Calculated properties

Task: estimate the PET-OMat-S (machine-learned potential) result for VWIr2 (Imma, #74) (remark: doubtful: the cell and its end members may not have kept one structure).
Answer: formation energy referenced to the Cmmm phases of VIr and WIr 16.00 meV/atom

Task: estimate the DFT-PBEsol result for VW3Ir4 (Imm2, #44) (remark: doubtful: the cell and its end members may not have kept one structure).
Answer: formation energy referenced to the Cmmm phases of VIr and WIr 20.77 meV/atom